cluster of 6 Ru atoms on Si(111) with each top Si atom bonded to one CH$_{3}$, lowest heaped or upright form by r2SCAN+rVV10 → shortest Ru-Ru distance in the cluster 2.24 Å, nearest-neighbour distance to surface H 2.04 Å, overall charge state of the cluster from Bader charge analysis 0.14 e, net spin magnetization of the cluster by Hirshfeld partitioning 3.9 μ_B, E$_{adh}$ (vs. isolated cluster at its as-adsorbed geometry, positive if bound) 1.66 eV